PuOF (space group P4/nmm), (100) surface, 9.8 Å film by DFT-PBEsol → E_surf 0.91 J m-2